First-principles data

| Compound | Theory | Distance to the nearest W atom (at the easiest hop's saddle) [Å] | Height above the clean surface's outermost atom (at the easiest hop's saddle) [Å] | Bader charge (at the easiest hop's saddle) [e] | Magnitude of its Hirshfeld spin moment (at the easiest hop's saddle) [μB] |
|---|---|---|---|---|---|
| single adsorbed ruthenium atom on (110)-oriented tungsten strained 1.5% in biaxial tension | r2SCAN+rVV10 | 2.34 | 1.83 | -0.57 | 0.00 |